Simulation summary

[r²SCAN] tetragonal Y6RhZn (I4/mmm, No. 139): electron occupation of the 4d subshell per yttrium atom = 2.1, E_F-referenced center of mass of the occupied Y 4d partial DOS = -1.33 eV, electron occupation of the 4d subshell per rhodium atom = 8.4, E_F-referenced center of mass of the occupied Rh 4d partial DOS = -2.47 eV, electron occupation of the 3d subshell per zinc atom = 9.9, E_F-referenced center of mass of the occupied Zn 3d partial DOS = -7.40 eV
[r2SCAN+U] Li2NpPuF8 (I-4): electron occupation of the 6d subshell per neptunium atom = 0.9, centre of gravity of the occupied Np 6d states with respect to the top of the valence band = -6.54 eV, electron occupation of the 5f subshell per neptunium atom = 4.2, centre of gravity of the occupied Np 5f states with respect to the top of the valence band = -0.12 eV, electron occupation of the 6d subshell per plutonium atom = 0.9, centre of gravity of the occupied Pu 6d states with respect to the top of the valence band = -6.55 eV
[r²SCAN] Mg6RhPd5 (Cmmm): electron occupation of the 4d subshell per rhodium atom = 8.9, E_F-referenced center of mass of the occupied Rh 4d partial DOS = -2.15 eV, electron occupation of the 4d subshell per palladium atom = 9.6, E_F-referenced center of mass of the occupied Pd 4d partial DOS = -3.35 eV
[r2SCAN+U] tetragonal Rb4NpF10 (I4/m, No. 87): electron occupation of the 2p subshell per fluorine atom = 5.5, E_F-referenced center of mass of the occupied F 2p partial DOS = -2.61 eV